First-principles data

Mg2ZnSi2 [P-1]
functional: r²SCAN
permittivity at 633 nm (ε1): 18
permittivity at 633 nm (ε2): 27

RbBaTaS4 [Pnma]
functional: r2SCAN+rVV10
bulk modulus: 30 GPa

ScPt2Sn2 [P21/m]
functional: r²SCAN
elastic constant (C46): 5.9 GPa

PbTaS2 [P63/mmc]
functional: r²SCAN
wavelength (dip in reflectance): 650 nm
reflectance (dip in reflectance): 35 %

CaRhPtGa2 [P4/nmm]
functional: r²SCAN
shear modulus: 28.8 GPa
Young's modulus: 79.9 GPa
Poisson ratio: 0.38
density: 8.60 g/cm³
hydrostatic bulk modulus: 115 GPa
universal anisotropy index: 0.18

PdPtGa4 [P4/mmm]
functional: r²SCAN
nearest neighbours (Pd–Ga): 2.56 Å
nearest neighbours (Pt–Ga): 2.57 Å

Ca2NiZn7 [P-4m2]
functional: r²SCAN
quadrupole coupling size (Ni): 4.63 MHz
highest NQR line (Ni): 2.32 MHz

FeCu2Al7 [P4/mnc]
functional: r²SCAN
energy of formation: -0.21 eV/atom